* Mn3Sn5Br16 in #8, 119Sn Mössbauer resonance: r2SCAN+rVV10 mean IS (vs. CaSnO3 or SnO2) 4.20 mm/s
* Sc3PtSn3 in C2/m, 119Sn Mössbauer spectrum: r2SCAN mean IS (vs. CaSnO3 or SnO2) 1.79 mm/s